Simulation summary

PBEsol gives GaB2P3 (space group Imm2) a formation energy of -0.29 eV per atom.

vdW-DF2 gives Ba2AuCu (space group Fm-3m) (remark: doubtful: it includes the strain energy of another functional's geometry) a formation energy of -0.60 eV per atom.